We ran r2SCAN+U on tetragonal iron chromite and found that its bulk modulus B_0 is 193 GPa. As measured, FeCr2O4 (chromite, Fd-3m) has a bulk modulus of 197 GPa.
We ran r²SCAN on Hf2V2C3 (space group C2/m, No. 12) and found that its bulk modulus B_0 is 215 GPa.
When Au3Sn2Sb2 (space group C2/m, No. 12) is calculated with r2SCAN+rVV10, the bulk modulus B_0 is 81 GPa.
We ran r2SCAN+rVV10 on Tl5Se2Br (space group I4/mcm, No. 140) and found that its bulk modulus B_0 is 28 GPa.
When Sr3(BO3)2 (space group Pnnm) is calculated with r²SCAN, the bulk modulus B_0 is 85 GPa.
When AcBiSnO6 (space group P-31c, No. 163) is calculated with r²SCAN, the bulk modulus B_0 is 122 GPa.
When YScCo2Ga (space group Imm2, No. 44) is calculated with r²SCAN, the bulk modulus B_0 is 97 GPa.
We ran r²SCAN on YNiCuGa2 (space group I-4m2, No. 119) and found that its bulk modulus B_0 is 109 GPa.
When Hf3Ru4Al (space group Pmmm) is calculated with r²SCAN, the bulk modulus B_0 is 212 GPa.
We ran r2SCAN+rVV10 on cinnabar-type mercury selenide and found that its bulk modulus B_0 is 26 GPa. Experimentally, HgSe (F-43m) has a bulk modulus of 53.8 GPa.
We ran r²SCAN on suolunite (Ca2Si2O5(OH)2·H2O) (space group Fdd2) and found that its bulk modulus B_0 is 65 GPa.
We ran r²SCAN on Hf2Ni3CuAl2 (space group P3m1, No. 156) and found that its bulk modulus B_0 is 163 GPa.